First-principles data

| Crystal | Functional | Result |
|---|---|---|
| gas-phase protolysis MoCp2Cl2 + N2H4 → Mo(NH2NH)CpCl2 + CpH | ωB97X-D3(BJ) | length of the new molybdenum–nitrogen bond in the first reaction product 2.04 Å; Mo–N Mayer bond order in the first product (new bond) 1.53; q_Hirshfeld(Mo) in product 1 0.54 e; H-C bond length in the second product (bond formed by the reaction) 1.11 Å; Mayer bond index for the H-C bond formed in the second product 0.92 |
| gas-phase ligand exchange Mo((CH3)3CN)2(N(CH3)2)2 + AlH3 → MoH((CH3)3CN)2(N(CH3)2) + AlH2(N(CH3)2) | ωB97X-D3(BJ) | Mo–N bond distance (reacting bond, first reactant) 1.96 Å; MBO(Mo–N) for the reacting bond in the first reactant 0.81; first reactant's Hirshfeld charge on molybdenum 0.76 e; length of the aluminum–hydrogen bond that reacts in the second reactant 1.59 Å; Mayer bond order of the second reactant's reacting aluminum–hydrogen bond 0.95; Hirshfeld charge on Al in the second reactant 0.49 e |